DFT results

According to r²SCAN+rVV10, AlH3(NMe3) adsorbed on Ir(111), with a quarter layer of O in fcc hollows (2×2) (coverage 0.98 per nm², intact) (remark: at best metastable, as a reacted form is lower in r2SCAN+rVV10) has a shortest bond from adsorbate H to surface Ir of 2.02 Å, a largest change in C-H bond length on adsorption of 0.048 Å, a largest change in Al-N bond length on adsorption of 0.035 Å and a largest change in C-N bond length on adsorption of -0.025 Å.